HSE06 run on Ba2V2Te2O11 (P21/m) finished: calculated band gap = 4.67 eV